| Formula | Space group | Case | Method | Result |
|---|---|---|---|---|
| LiIO3 | No. 33 | (110) facet, O termination above I and O | DFT (r2SCAN) | change in distance of the outermost O atoms from the slab midplane on relaxation 0.13 Å |
| YNiIn | P-62m | (10-10) surface, ending in Y over Ni | DFT (r2SCAN) | change in distance of the outermost Y atoms from the slab midplane on relaxation -0.24 Å |
| TbRh2Si2 | I4/mmm | (001) surface, ending in half a plane of Tb over Si | DFT (r2SCAN) | change in distance of the outermost Tb atoms from the slab midplane on relaxation -0.37 Å |
| Ge2Sb2Se5 | P-3m1 | (01-13) surface, ending in GeSbSe2 over Se | r²SCAN+rVV10 | change in distance of the outermost Ge atoms from the slab midplane on relaxation -0.09 Å; change in distance of the outermost Sb atoms from the slab midplane on relaxation 0.01 Å; change in distance of the outermost Se atoms from the slab midplane on relaxation -0.04 Å |
| V2SiO5 | No. 70 | (001) facet, a half-occupied layer of V termination above 2 O | r²SCAN+U | change in distance of the outermost V atoms from the slab midplane on relaxation -0.52 Å |
| Ca2PN3 | No. 64 | (021) facet, Ca termination above N, Ca (out of CaN), N (out of CaN), P, N and Ca | DFT (r2SCAN) | change in distance of the outermost Ca atoms from the slab midplane on relaxation -0.12 Å |
| monoclinic ErO(OH) | - | (100) facet, H termination above 2 O | DFT (r2SCAN) | change in distance of the outermost H atoms from the slab midplane on relaxation -0.04 Å |
| C6H6Cl2FeN2S2 | C2/c | (201) surface, ending in H over H, C, C (out of CCl), Cl (out of CCl), H, S, N and FeC2 | r²SCAN+rVV10 | change in distance of the outermost H atoms from the slab midplane on relaxation 0.06 Å |
| Er2O2Se | No. 164 | (10-10) facet, a half-occupied layer of Se termination above ErO | DFT (r2SCAN) | change in distance of the outermost Se atoms from the slab midplane on relaxation 0.22 Å |
| La2GeS | No. 141 | (100) facet, La2GeS termination above La2GeS | r²SCAN+rVV10 | change in distance of the outermost Ge atoms from the slab midplane on relaxation 0.00 Å; change in distance of the outermost La atoms from the slab midplane on relaxation -0.07 Å; change in distance of the outermost S atoms from the slab midplane on relaxation -0.03 Å |
| Cu2CoB2O6 | No. 14 | (10-2) facet, O termination above O and Cu2CoBO2 | r²SCAN+U | change in distance of the outermost O atoms from the slab midplane on relaxation -0.11 Å |
| Sr2MnO4 | I4/mmm | (110) surface, ending in half a plane of O over Sr2MnO2 | r²SCAN+U | change in distance of the outermost O atoms from the slab midplane on relaxation -0.22 Å |
| BaCuV2O7 | No. 62 | (100) facet, O termination above O and V | DFT (r2SCAN) | change in distance of the outermost O atoms from the slab midplane on relaxation -0.14 Å |
| UPdSn | No. 194 | (0001) facet, a half-occupied layer of U termination above PdSn | DFT (r2SCAN) | change in distance of the outermost U atoms from the slab midplane on relaxation -0.04 Å |
| ZrCuGe2 | No. 129 | (100) facet, ZrCuGe2 termination above ZrCuGe2 | DFT (r2SCAN) | change in distance of the outermost Zr atoms from the slab midplane on relaxation -0.14 Å; change in distance of the outermost Cu atoms from the slab midplane on relaxation -0.12 Å; change in distance of the outermost Ge atoms from the slab midplane on relaxation 0.04 Å |
| CuNiCr2O8 | No. 12 | (112) facet, O termination above 2 O | r²SCAN+U | change in distance of the outermost O atoms from the slab midplane on relaxation 0.15 Å |
| GdZnTl | No. 194 | (10-10) facet, ZnTl termination above 2 Gd | DFT (r2SCAN) | change in distance of the outermost Zn atoms from the slab midplane on relaxation 0.07 Å; change in distance of the outermost Tl atoms from the slab midplane on relaxation 0.20 Å |
| FeIr3 | Pm-3m | (110) surface, ending in half a plane of Ir over FeIr | DFT (r2SCAN) | change in distance of the outermost Ir atoms from the slab midplane on relaxation -0.17 Å |
| Sc3PtSi3 | Pnma | (001) surface, ending in Si over Sc | DFT (r2SCAN) | change in distance of the outermost Si atoms from the slab midplane on relaxation -0.14 Å |
| r-TiAl2 | - | (101) facet, Al termination above Al, Al and Ti | DFT (r2SCAN) | change in distance of the outermost Al atoms from the slab midplane on relaxation -0.15 Å |
| double perovskite Ba2MnWO6 | - | (100) facet, a half-occupied layer of Ba termination above O | r²SCAN+U | change in distance of the outermost Ba atoms from the slab midplane on relaxation -0.30 Å |
| 2H-WS2 | P63/mmc | (0001) surface, ending in S over W | r²SCAN+rVV10 | change in distance of the outermost S atoms from the slab midplane on relaxation 0.00 Å |
| Ba2SrRuO6 | No. 87 | (100) facet, O termination above O and Ba2SrRuO2 | DFT (r2SCAN) | change in distance of the outermost O atoms from the slab midplane on relaxation -0.39 Å |
| NiAs-type MgTe | P63/mmc | (10-12) surface, ending in Te over 2 Mg | r²SCAN+rVV10 | change in distance of the outermost Te atoms from the slab midplane on relaxation 0.06 Å |
| LaNiSi2 | No. 63 | (001) facet, LaNiSi2 termination above LaNiSi2 | DFT (r2SCAN) | change in distance of the outermost La atoms from the slab midplane on relaxation 0.09 Å; change in distance of the outermost Ni atoms from the slab midplane on relaxation -0.10 Å; change in distance of the outermost Si atoms from the slab midplane on relaxation -0.03 Å |
| Ba2MnZn2As2O2 | No. 139 | (103) facet, a half-occupied layer of MnO termination above Ba | DFT (r2SCAN) | change in distance of the outermost Mn atoms from the slab midplane on relaxation -0.34 Å; change in distance of the outermost O atoms from the slab midplane on relaxation -0.22 Å |
| C12H22CaO14 | No. 5 | (001) facet, H termination above O | r²SCAN+rVV10 | change in distance of the outermost H atoms from the slab midplane on relaxation 0.03 Å |
| LaNiIn4 | No. 63 | (010) facet, a half-occupied layer of In termination above In | DFT (r2SCAN) | change in distance of the outermost In atoms from the slab midplane on relaxation -0.22 Å |
| keatite (SiO2) | No. 96 | (101) facet, SiO termination above O | DFT (r2SCAN) | change in distance of the outermost Si atoms from the slab midplane on relaxation -0.46 Å; change in distance of the outermost O atoms from the slab midplane on relaxation -0.23 Å |
| CaPdSi | No. 14 | (100) facet, CaSi termination above Pd | DFT (r2SCAN) | change in distance of the outermost Si atoms from the slab midplane on relaxation -0.21 Å; change in distance of the outermost Ca atoms from the slab midplane on relaxation 0.10 Å |
| HoMo6Se8 | R-3 | (11-20) surface, ending in Se over Se and Mo | DFT (r2SCAN) | change in distance of the outermost Se atoms from the slab midplane on relaxation 0.05 Å |
| tetragonal SrSnO3 | I4/mcm | (100) surface, ending in O over SrSnO | DFT (r2SCAN) | change in distance of the outermost O atoms from the slab midplane on relaxation -0.06 Å |